Calculated properties

Compound  Symmetry  System  Method  Remark  Result
amorphous In-Ga-Zn oxide (In:Ga:Zn = 5:1:6)  -  Zn atom (neighbours O at 1.92, 1.95, 2.05 and 2.12 Å; nearest metal Zn at 2.80 Å; 2.23 Å from the defect) at interstitial H (charge +1; as a hydroxyl; nearest metals Zn at 2.2 Å, In at 2.5 Å, Zn at 2.5 Å, In at 2.5 Å and In at 2.6 Å)  HSE06 ΔSCF on r2SCAN geometries  not checked against measurements; a learned potential made the glass; without the cell's charged background, about 0.2 eV higher per unit of positive charge  Zn 2p core-level shift (CLS) from the mean Zn binding energy in the pristine film 0.42 eV
a-Ga-Zn-O (cation ratio Ga:Zn = 1:1)  -  Zn atom (neighbours O at 1.95, 2.09, 2.14 and 2.46 Å; H at 1.67 Å; nearest metal Zn at 2.88 Å; 1.67 Å from the defect) at an O vacancy holding one H (charge +1; as H on metal; the missing O was bonded to 1 Ga and 2 Zn; nearest metals Zn at 1.7 Å, Zn at 2.0 Å, Ga at 2.9 Å, Ga at 3.0 Å and Ga at 3.4 Å)  HSE06 ΔSCF on r2SCAN geometries  not checked against measurements; a learned potential made the glass; without the cell's charged background, about 0.2 eV higher per unit of positive charge  Zn 2p core-level shift (CLS) from the mean Zn binding energy in the pristine film 0.54 eV
low-density amorphous InGaZnO4 (5.24 g/cm³)  -  Zn atom (neighbours O at 1.84, 1.90, 2.04 and 2.16 Å; nearest metal In at 3.00 Å; 3.02 Å from the defect) at interstitial H (charge +1; as a hydroxyl; nearest metals Zn at 2.5 Å, In at 2.7 Å, Zn at 3.0 Å, Zn at 3.1 Å and Ga at 3.4 Å)  r2SCAN ΔSCF  not checked against measurements; a learned potential made the glass; includes a lasting rearrangement of the glass; without the cell's charged background, about 0.2 eV higher per unit of positive charge  Zn 2p core-level shift (CLS) from the mean Zn binding energy in the pristine film -0.16 eV
a-InGaZnO (In:Ga:Zn = 2:1:3)  -  Zn atom (neighbours O at 1.99, 2.05 and 2.06 Å; H at 1.60 Å; nearest metal Zn at 2.70 Å; 1.6 Å from the defect) at an O vacancy holding two H (charge 0; as two H on metals; the missing O was bonded to 2 In and 2 Zn; nearest metals In at 2.2 Å, In at 2.2 Å, Zn at 2.4 Å, Zn at 3.1 Å and Zn at 3.1 Å)  HSE06 ΔSCF on r2SCAN geometries  not checked against measurements; a learned potential made the glass  Zn 2p core-level shift (CLS) from the mean Zn binding energy in the pristine film 0.24 eV
w-AlN  -  Zn–vacancy complex (Zn_Al–Va_N), charge -2, atom: Zn with 3 N at 2.07 to 2.20 Å and 1 Al at 2.62 Å, part of the defect  HSE06 ΔSCF on r2SCAN geometries  such values missed their lab check, which had only other elements  Zn 2p core-level binding energy shift relative to substitutional Zn on the Al site in charge state -1 -0.52 eV
a-InGaZnO (In:Ga:Zn = 1:3:6)  -  Zn atom (neighbours O at 1.96, 1.98, 2.07 and 2.24 Å; H at 1.68 Å; nearest metal Zn at 2.74 Å; 1.68 Å from the defect) at two interstitial H from a split H2 (charge 0; as one H on metal and a hydroxyl; the metals nearest to either H are Zn at 1.7 Å, Zn at 1.8 Å, Ga at 2.3 Å, Zn at 2.5 Å and In at 2.7 Å)  r2SCAN ΔSCF  not checked against measurements; a learned potential made the glass  Zn 2p core-level shift (CLS) from the mean Zn binding energy in the pristine film -0.06 eV
a-InGaZnO (In:Ga:Zn = 3:1:1)  -  Zn atom (neighbours O at 1.94, 1.98 and 2.08 Å; H at 1.61 Å; nearest metal Ga at 2.87 Å; 1.61 Å from the defect) at an O vacancy with one H 2.7 Å away (charge -1; as H on metal; the missing O was bonded to 2 In and 1 Ga; the metals nearest to the vacant site are In at 1.5 Å, Ga at 1.7 Å, In at 2.9 Å, Zn at 3.2 Å and In at 3.3 Å)  HSE06 ΔSCF on r2SCAN geometries  not checked against measurements; a learned potential made the glass; metals trap two of the electrons, and in HSE06 such forms are almost never as stable as charge +1; includes a lasting rearrangement of the glass; without the cell's charged background, about 0.2 eV higher per unit of positive charge  Zn 2p core-level shift (CLS) from the mean Zn binding energy in the pristine film -0.22 eV
a-Ga-Zn-O (cation ratio Ga:Zn = 1:5)  -  Zn atom (neighbours O at 1.94, 1.96 and 2.02 Å; H at 1.73 Å; nearest metal Zn at 2.89 Å; 1.73 Å from the defect) at an O vacancy holding two H (charge +2; as one H on metal and a hydroxyl; the missing O was bonded to 4 Zn; nearest metals Zn at 1.9 Å, Zn at 2.0 Å, Zn at 2.4 Å, Zn at 2.7 Å and Zn at 3.5 Å)  HSE06 ΔSCF on r2SCAN geometries  not checked against measurements; a learned potential made the glass; without the cell's charged background, about 0.2 eV higher per unit of positive charge  Zn 2p core-level shift (CLS) from the mean Zn binding energy in the pristine film 0.36 eV
a-Ga-Zn-O (cation ratio Ga:Zn = 5:1)  -  Zn atom (with a share of the trapped electrons; neighbours O at 1.91, 1.99 and 2.16 Å; nearest metal Ga at 2.34 Å; 2.56 Å from the defect) at interstitial H (charge -1; as a hydroxyl; nearest metals Zn at 2.5 Å, Ga at 2.5 Å, Zn at 2.6 Å, Ga at 2.8 Å and Ga at 3.0 Å)  LAK ΔSCF on r2SCAN geometries  not checked against measurements; a learned potential made the glass; metals trap two of the electrons; without the cell's charged background, about 0.2 eV higher per unit of positive charge  Zn 2p core-level shift (CLS) from the mean Zn binding energy in the pristine film -0.74 eV
a-InGaZnO (In:Ga:Zn = 2:1:1)  -  Zn atom (neighbours O at 1.88, 2.05, 2.07 and 2.41 Å; H at 1.80 Å; nearest metal In at 2.83 Å; 1.8 Å from the defect) at an O vacancy holding one H (charge -1; as H on metal; the missing O was bonded to 1 Ga and 2 Zn; nearest metals Zn at 1.6 Å, Ga at 1.6 Å, Zn at 2.6 Å, Zn at 2.7 Å and Zn at 3.4 Å)  HSE06 ΔSCF on r2SCAN geometries  not checked against measurements; a learned potential made the glass; it may ionize in a larger cell; metals trap two of the electrons, and in HSE06 such forms are almost never as stable as charge +1; without the cell's charged background, about 0.2 eV higher per unit of positive charge  Zn 2p core-level shift (CLS) from the mean Zn binding energy in the pristine film -0.17 eV
amorphous SiO2 on an amorphous InGaZnO4 substrate  -  Zn atom (bonded to 4 O at 1.92 to 2.07 Å; 2.4 Å from the defect's centre; 6.1 Å into the amorphous InGaZnO4 from the other interface) at an O vacancy with added H (charge +3; 6.3 Å into the amorphous InGaZnO4 from the interface) in a stack  HSE06 ΔSCF  atoms' shifts narrowly missed their lab check; one small model of the interface; includes a wider rearrangement of the stack; an unsure alignment; atoms move off their sites; the passivant doesn't stay bonded at the defect  Zn 2p CLS vs. the same atom with the defect absent 1.12 eV
amorphous In-Ga-Zn oxide (In:Ga:Zn = 1:1:2)  -  Zn atom (neighbours O at 1.88, 2.06 and 2.07 Å; H at 1.61 Å; nearest metal Zn at 2.76 Å; 1.61 Å from the defect) at an O vacancy holding two H (charge 0; as two H on metals; the missing O was bonded to 1 In, 1 Ga and 2 Zn; nearest metals In at 2.1 Å, Zn at 2.1 Å, Zn at 2.1 Å, Ga at 2.5 Å and Zn at 3.4 Å)  r2SCAN ΔSCF  not checked against measurements; a learned potential made the glass  Zn 2p core-level shift (CLS) from the mean Zn binding energy in the pristine film 0.21 eV
amorphous In-Zn oxide (In:Zn = 2:1)  -  Zn atom (with a share of the trapped electrons; neighbours O at 1.94, 1.94 and 2.29 Å; nearest metal In at 2.72 Å; 2.82 Å from the defect) at an O vacancy holding one H (charge -1; as H on metal; the missing O was bonded to 4 In; nearest metals In at 1.7 Å, In at 2.4 Å, In at 2.5 Å, In at 2.5 Å and Zn at 2.8 Å)  HSE06 ΔSCF on r2SCAN geometries  not checked against measurements; a learned potential made the glass; it may ionize in a larger cell; metals trap two of the electrons, and in HSE06 such forms are almost never as stable as charge +1; includes a lasting rearrangement of the glass; without the cell's charged background, about 0.2 eV higher per unit of positive charge  Zn 2p core-level shift (CLS) from the mean Zn binding energy in the pristine film 0.24 eV
copper oxide (Cu2O)  Pn-3m, No. 224  Na–Zn complex (Na_Cu–Zn_Cu), charge -1, atom: Zn with 2 O at 2.05 Å and 4 Cu at 2.44 to 2.62 Å, part of the defect  HSE06 ΔSCF on r2SCAN geometries  such values missed their lab check, which had only other elements  Zn 2p core-level binding energy shift relative to substitutional Zn on the Cu site in charge state +1 -2.87 eV
a-In-Zn-O (cation ratio In:Zn = 1:2)  -  Zn atom (with a share of the trapped electrons; neighbours O at 1.98, 2.02 and 2.06 Å; nearest metal In at 2.71 Å; 1.79 Å from the defect) at an O vacancy with one H 3.9 Å away (charge -1; as H on metal; the missing O was bonded to 1 In and 3 Zn; the metals nearest to the vacant site are In at 1.7 Å, Zn at 1.8 Å, In at 2.4 Å, In at 2.5 Å and Zn at 3.2 Å)  r2SCAN ΔSCF  not checked against measurements; a learned potential made the glass; it may ionize in a larger cell; metals trap two of the electrons, and in HSE06 such forms are almost never as stable as charge +1; includes a lasting rearrangement of the glass; without the cell's charged background, about 0.2 eV higher per unit of positive charge  Zn 2p core-level shift (CLS) from the mean Zn binding energy in the pristine film 0.16 eV
cubic In2O3  -  Ga–Zn complex (Ga_In–Zn_In), charge -1, on the In site with 6 O at 2.18 Å and the In site with 6 O at 2.13 to 2.23 Å, atom: Zn with 6 O at 2.07 to 2.30 Å, part of the defect  r2SCAN ΔSCF  such values missed their lab check, which had only other elements  Zn 2p core-level binding energy shift relative to substitutional Zn on the In site in charge state -1 0.11 eV; initial-state component of the Zn 2p XPS chemical shift, referenced to zinc substituting for indium in the -1 charge state 0.12 eV; final-state component of the Zn 2p CLS (vs. Zn_In with q = -1) -0.01 eV
amorphous HfO2 on an amorphous In3GaZn2O8 substrate  -  Zn atom (bonded to 2 O at 1.96 to 2.06 Å and 1 Hf at 3.06 Å; 1.5 Å from the defect's centre; 1.0 Å into the amorphous In3GaZn2O8 from the interface) at an O vacancy (charge 0; 0.1 Å into the amorphous HfO2 from the interface) in a stack  HSE06 ΔSCF  atoms' shifts narrowly missed their lab check; one small model of the interface  Zn 2p CLS vs. the same atom with the defect absent -0.36 eV
amorphous In-Ga-Zn oxide (In:Ga:Zn = 1:2:1)  -  Zn atom (neighbours O at 1.97, 1.99 and 2.08 Å; H at 1.60 Å; nearest metal Zn at 2.88 Å; 1.6 Å from the defect) at an O vacancy holding one H (charge -1; as H on metal; the missing O was bonded to 1 In and 2 Zn; nearest metals Zn at 1.7 Å, Zn at 1.9 Å, In at 2.3 Å, Ga at 3.3 Å and Ga at 3.7 Å)  HSE06 ΔSCF on r2SCAN geometries  not checked against measurements; a learned potential made the glass; metals trap two of the electrons, and in HSE06 such forms are almost never as stable as charge +1; without the cell's charged background, about 0.2 eV higher per unit of positive charge  Zn 2p core-level shift (CLS) from the mean Zn binding energy in the pristine film 0.37 eV
a-In-Zn-O (cation ratio In:Zn = 1:3)  -  Zn atom (neighbours O at 1.91, 1.98 and 2.06 Å; H at 1.65 Å; nearest metal Zn at 2.69 Å; 1.65 Å from the defect) at an O vacancy holding one H (charge +1; as H on metal; the missing O was bonded to 1 In and 3 Zn; nearest metals Zn at 2.0 Å, Zn at 2.1 Å, In at 2.4 Å, Zn at 2.8 Å and Zn at 3.4 Å)  LAK ΔSCF on r2SCAN geometries  not checked against measurements; a learned potential made the glass; without the cell's charged background, about 0.2 eV higher per unit of positive charge  Zn 2p core-level shift (CLS) from the mean Zn binding energy in the pristine film 0.49 eV
a-InGaZnO (In:Ga:Zn = 1:4:1)  -  Zn atom (neighbours O at 2.02, 2.03, 2.06, 2.07 and 2.14 Å; nearest metal Ga at 2.72 Å), defect-free, quenched sample 5  HSE06 ΔSCF on r2SCAN geometries  not checked against measurements; a learned potential made the glass  Zn 2p core-level shift (CLS) from the mean Zn binding energy in the pristine film -0.43 eV
CuAu-type InGaAs2  -  Te–Zn complex (Te_As–Zn_Ga), In and Ga in alternate (001) planes (the real alloy is mostly random), charge 0, atom: Zn with 3 As at 2.43 to 2.44 Å and 1 Te at 2.74 Å, part of the defect  r2SCAN ΔSCF  such values missed their lab check, which had only other elements; one k-point can split like atoms by about 0.3 eV  Zn 2p core-level binding energy shift relative to substitutional Zn on the Ga site in charge state -1 0.43 eV; initial-state component of the Zn 2p XPS chemical shift, referenced to zinc substituting for gallium in the -1 charge state 0.40 eV; final-state component of the Zn 2p CLS (vs. Zn_Ga with q = -1) 0.03 eV
a-Ga-Zn-O (cation ratio Ga:Zn = 1:2)  -  Zn atom (with a share of the trapped electrons; neighbours O at 1.93, 2.04 and 2.05 Å; nearest metal Zn at 2.48 Å; 4.13 Å from the defect) at interstitial H (charge -1; as a hydroxyl; nearest metals Zn at 2.3 Å, Zn at 2.4 Å, Zn at 2.6 Å, Zn at 2.7 Å and Ga at 3.0 Å)  r2SCAN ΔSCF  not checked against measurements; a learned potential made the glass; metals trap two of the electrons, and in HSE06 such forms are almost never as stable as charge +1; includes a lasting rearrangement of the glass; without the cell's charged background, about 0.2 eV higher per unit of positive charge  Zn 2p core-level shift (CLS) from the mean Zn binding energy in the pristine film -0.45 eV
hexagonal GaN  -  Zn–F complex (Zn_Ga–F_i), charge 0, atom: Zn with 3 N at 1.93 to 1.99 Å, 1 F at 1.94 Å and 1 Ga at 2.73 Å, part of the defect  r2SCAN ΔSCF  such values missed their lab check, which had only other elements  Zn 2p core-level binding energy shift relative to substitutional Zn on the Ga site in charge state -1 1.08 eV; initial-state component of the Zn 2p XPS chemical shift, referenced to zinc substituting for gallium in the -1 charge state 1.14 eV; final-state component of the Zn 2p CLS (vs. Zn_Ga with q = -1) -0.06 eV
a-InGaZnO (In:Ga:Zn = 3:2:1)  -  Zn atom (neighbours O at 1.98, 1.98, 1.99, 2.05 and 2.29 Å; nearest metal Ga at 2.93 Å), defect-free, quenched sample 5  LAK ΔSCF on r2SCAN geometries  not checked against measurements; a learned potential made the glass  Zn 2p core-level shift (CLS) from the mean Zn binding energy in the pristine film -0.23 eV
amorphous In-Zn oxide (In:Zn = 1:5)  -  Zn atom (neighbours O at 1.88, 2.03 and 2.20 Å; H at 1.56 Å; nearest metal Zn at 2.59 Å; 1.56 Å from the defect) at an O vacancy holding one H (charge -1; as H on metal; the missing O was bonded to 1 In and 3 Zn; nearest metals Zn at 1.6 Å, Zn at 1.9 Å, In at 2.1 Å, Zn at 2.5 Å and Zn at 3.1 Å)  HSE06 ΔSCF on r2SCAN geometries  not checked against measurements; a learned potential made the glass; it may ionize in a larger cell; metals trap two of the electrons, and in HSE06 such forms are almost never as stable as charge +1; without the cell's charged background, about 0.2 eV higher per unit of positive charge  Zn 2p core-level shift (CLS) from the mean Zn binding energy in the pristine film 0.22 eV
a-Ga-Zn-O (cation ratio Ga:Zn = 2:1)  -  Zn atom (with a share of the trapped electrons; neighbours O at 1.96, 2.00 and 2.05 Å; nearest metal Ga at 2.49 Å; 1.58 Å from the defect) at an O vacancy (charge 0; the missing O was bonded to 2 Ga and 1 Zn; nearest metals Ga at 1.5 Å, Ga at 1.6 Å, Zn at 1.6 Å, Zn at 3.7 Å and Ga at 3.8 Å)  LAK ΔSCF on r2SCAN geometries  not checked against measurements; a learned potential made the glass  Zn 2p core-level shift (CLS) from the mean Zn binding energy in the pristine film 0.37 eV
a-InGaZnO (In:Ga:Zn = 2:1:2)  -  Zn atom (neighbours O at 1.92, 1.97 and 2.14 Å; H at 1.61 Å; nearest metal Ga at 2.97 Å; 1.61 Å from the defect) at an O vacancy holding one H (charge -1; as H on metal; the missing O was bonded to 1 In, 1 Ga and 1 Zn; nearest metals Ga at 1.5 Å, Zn at 1.9 Å, In at 2.0 Å, Zn at 3.4 Å and Zn at 3.7 Å)  r2SCAN ΔSCF  not checked against measurements; a learned potential made the glass; it may ionize in a larger cell; metals trap two of the electrons, and in HSE06 such forms are almost never as stable as charge +1; without the cell's charged background, about 0.2 eV higher per unit of positive charge  Zn 2p core-level shift (CLS) from the mean Zn binding energy in the pristine film 0.31 eV
a-InGaZnO (In:Ga:Zn = 1:3:2)  -  Zn atom (neighbours O at 1.91, 1.95, 1.97 and 2.12 Å; nearest metal Zn at 2.82 Å), defect-free, quenched sample 6  r2SCAN ΔSCF  not checked against measurements; a learned potential made the glass  Zn 2p core-level shift (CLS) from the mean Zn binding energy in the pristine film 0.20 eV
amorphous In-Zn oxide (In:Zn = 5:1)  -  Zn atom (neighbours O at 2.03, 2.09, 2.10 and 2.15 Å; H at 1.76 Å; nearest metal Zn at 2.79 Å; 1.76 Å from the defect) at interstitial H (charge -1; as H on metal; nearest metals Zn at 1.8 Å, In at 2.0 Å, In at 3.3 Å, In at 3.3 Å and In at 3.4 Å)  LAK ΔSCF on r2SCAN geometries  not checked against measurements; a learned potential made the glass; usually not the lowest form at this charge; without the cell's charged background, about 0.2 eV higher per unit of positive charge  Zn 2p core-level shift (CLS) from the mean Zn binding energy in the pristine film -0.06 eV
a-InGaZnO (In:Ga:Zn = 3:1:2)  -  Zn atom (neighbours O at 1.88, 1.92 and 1.94 Å; H at 1.85 Å; nearest metal Ga at 2.88 Å; 1.85 Å from the defect) at an O vacancy holding one H (charge +1; as H on metal; the missing O was bonded to 1 In and 2 Zn; nearest metals Zn at 1.9 Å, Zn at 2.0 Å, In at 2.1 Å, In at 3.3 Å and Ga at 3.4 Å)  HSE06 ΔSCF on r2SCAN geometries  not checked against measurements; a learned potential made the glass; without the cell's charged background, about 0.2 eV higher per unit of positive charge  Zn 2p core-level shift (CLS) from the mean Zn binding energy in the pristine film 0.42 eV
a-In-Zn-O (cation ratio In:Zn = 1:1)  -  Zn atom (neighbours O at 1.87, 1.95 and 2.12 Å; H at 1.71 Å; nearest metal In at 2.88 Å; 1.71 Å from the defect) at an O vacancy holding one H (charge +1; as H on metal; the missing O was bonded to 2 In and 2 Zn; nearest metals Zn at 1.9 Å, In at 2.1 Å, In at 2.2 Å, Zn at 2.3 Å and Zn at 3.0 Å)  LAK ΔSCF on r2SCAN geometries  not checked against measurements; a learned potential made the glass; without the cell's charged background, about 0.2 eV higher per unit of positive charge  Zn 2p core-level shift (CLS) from the mean Zn binding energy in the pristine film 0.37 eV
zinc-blende ZnS  -  sulfur–zinc divacancy (Va_S–Va_Zn), charge -2, atom: Zn with 4 S at 2.26 to 2.38 Å, 3.7 Å from the defect  HSE06 ΔSCF on r2SCAN geometries  such values missed their lab check, which had only other elements  ΔBE(Zn 2p) vs. defect-free bulk -0.93 eV